Compound & Symmetry & Method & Result \\
\hline
CaIn$_{5}$Bi$_{2}$ & No. 55 & r2SCAN+rVV10 & average Bader volume of Ca 15.5 Å3; average Bader volume of In 27.3 Å3; average Bader volume of Bi 34.9 Å3 \\
K2Pb(SO4)2 & R-3m & r2SCAN & average Bader volume of K 17.7 Å3; average Bader volume of Pb 20.6 Å3; average Bader volume of S 3.5 Å3; average Bader volume of O 14.8 Å3 \\
Bi$_{2}$FeO$_{6}$ & No. 150 & r2SCAN+U & average Bader volume of Bi 14.2 Å3; average Bader volume of Fe 7.4 Å3; average Bader volume of O 13.4 Å3 \\
LaCrAl4 & Pmma & r2SCAN & average Bader volume of La 23.4 Å3; average Bader volume of Cr 22.4 Å3; average Bader volume of Al 17.7 Å3 \\
SrSeF$_{6}$ & No. 225 & r2SCAN & average Bader volume of Sr 18.0 Å3; average Bader volume of Se 9.4 Å3; average Bader volume of F 17.4 Å3 \\
Fr$_{3}$InBi$_{2}$ & No. 72 & r2SCAN+rVV10 & average Bader volume of Fr 49.4 Å3; average Bader volume of In 27.9 Å3; average Bader volume of Bi 59.0 Å3 \\
ScW$_{4}$O$_{12}$ & No. 12 & r2SCAN+U & average Bader volume of Sc 8.6 Å3; average Bader volume of W 9.5 Å3; average Bader volume of O 13.5 Å3 \\
YPtSn$_{3}$ & No. 107 & r2SCAN & average Bader volume of Y 19.9 Å3; average Bader volume of Pt 27.5 Å3; average Bader volume of Sn 26.5 Å3 \\
Na3Ca2OsO6 & C2/m & r2SCAN & average Bader volume of Na 8.3 Å3; average Bader volume of Ca 11.4 Å3; average Bader volume of Os 11.3 Å3; average Bader volume of O 15.4 Å3 \\
La3Rh4In4 & Immm & r2SCAN & average Bader volume of La 22.1 Å3; average Bader volume of Rh 24.4 Å3; average Bader volume of In 21.1 Å3 \\
Ba$_{2}$Pt$_{6}$ZnSi & No. 166 & r2SCAN & average Bader volume of Ba 25.7 Å3; average Bader volume of Pt 23.3 Å3; average Bader volume of Zn 13.7 Å3; average Bader volume of Si 9.2 Å3 \\
fluorite-type nickel disilicide & - & r2SCAN & average Bader volume of Ni 13.2 Å3; average Bader volume of Si 12.9 Å3 \\
CaBiRhO6 & P-31c & r2SCAN & average Bader volume of Ca 12.3 Å3; average Bader volume of Bi 13.5 Å3; average Bader volume of Rh 10.0 Å3; average Bader volume of O 14.5 Å3 \\
aluminium cyclohexaphosphate (aluminum metaphosphate) & - & r2SCAN & average Bader volume of Al 3.1 Å3; average Bader volume of P 2.8 Å3; average Bader volume of O 16.2 Å3 \\
BaCu$_{2}$SiSe$_{4}$ & No. 154 & r2SCAN & average Bader volume of Ba 26.6 Å3; average Bader volume of Cu 16.3 Å3; average Bader volume of Si 8.9 Å3; average Bader volume of Se 31.3 Å3 \\
BaGaB$_{4}$O$_{8}$(OH)·H$_{2}$O & No. 2 & r2SCAN & average Bader volume of Ba 23.9 Å3; average Bader volume of Ga 7.9 Å3; average Bader volume of H 2.1 Å3; average Bader volume of B 1.5 Å3; average Bader volume of O 15.9 Å3 \\